Pb3MgSeSTe2 (#6) was studied in r2SCAN, where its lowest zone-center optical phonon frequency (negative if imaginary) equals 17.49 1/cm.
Within r²SCAN+D3(BJ), TiF (#166) (+2% biaxial (0001) strain at constant perpendicular cell length) is found to have an elastic strain energy of 8.764 meV atom⁻¹ and an average in-plane stress (tensile positive) of 5.383 GPa.
CuPt (#221) was studied in HSE06 (remark: without LO-TO splitting), where its highest Γ-point phonon frequency equals 213 1/cm.
Sr2AgAl (Amm2) was studied in MACE-MPA-0 (machine-learned potential) (remark: without LO-TO splitting), where its highest Γ-point phonon frequency equals 223 1/cm.